Simulation summary

compound	symmetry	case	functional	result
Pt7Zn	Fm-3m	-	rev-vdW-DF2	lowest optical-branch frequency at the BZ center (negative for an imaginary mode) 75.03 1/cm
BaSi2	#191	+1% strain applied along the [11-20] axis	r²SCAN	lowest optical-branch frequency at the BZ center (negative for an imaginary mode) -86.95 1/cm
AuGa	#62	-	r²SCAN	lowest optical-branch frequency at the BZ center (negative for an imaginary mode) 40.16 1/cm
ZB GaAs	-	applied [001]–[110] shear of +6.75%	GFN1-xTB (tight binding)	lowest optical-branch frequency at the BZ center (negative for an imaginary mode) 199.5 1/cm
BiSeI	#12	-	r2SCAN+D3(BJ)	lowest optical-branch frequency at the BZ center (negative for an imaginary mode) 38.61 1/cm
Ti4Pt4Sn3Si	#25	-	PET-OMat-S (machine-learned potential)	lowest optical-branch frequency at the BZ center (negative for an imaginary mode) 73.46 1/cm; direction-averaged lattice contribution to the thermal conductivity at 300 K 12.88 W/m-K; κ_l,avg (300 K, no isotope scattering) 13.10 W/m-K
Ba2AlSbO6	Fm-3m	-	PBEsol	lowest optical-branch frequency at the BZ center (negative for an imaginary mode) 136.6 1/cm; mean clamped-ion dielectric constant 4.562; direction-averaged lattice contribution to the thermal conductivity at 300 K 8.358 W/m-K; κ_l,avg (300 K, no isotope scattering) 8.393 W/m-K; long-wavelength index of refraction (isotropic average) 2.136; optical birefringence (extraordinary minus ordinary) 0.000
Ni2AuPb	#123	-	SevenNet-0 (machine-learned potential)	lowest optical-branch frequency at the BZ center (negative for an imaginary mode) -35.89 1/cm